First-principles data

According to DFT (PBEsol), Mg2ZnO3 in P-3m1 (-0.5% uniaxial strain along [0001]) has a lattice constant a of 3.000 Å, a lattice constant c of 7.272 Å, a density of 4.747 g/cm³, a mean distance to the nearest neighbour of 2.104 Å, a shortest distance from O to its first shell of neighbours of 2.095 Å and a longest distance from O to its first shell of neighbours of 2.136 Å.
According to DFT (PBEsol), NbCo6Ge6 in P6/mmm (on the lattice of NbRh6Ge6) has a mean distance to the nearest neighbour of 2.519 Å and a mean distance from the Co site to its 10 nearest neighbours of 2.621 Å.